Compound & Space group & Theory & Result \\
\hline
Fe$_{3}$K$_{2}$LiSe$_{4}$ & P2 & DFT-r2SCAN & net magnetic moment 0.00 μB per atom \\
Lu$_{3}$O$_{7}$Ta & P2$_{1}$/c & r2SCANh & calculated band gap 5.02 eV \\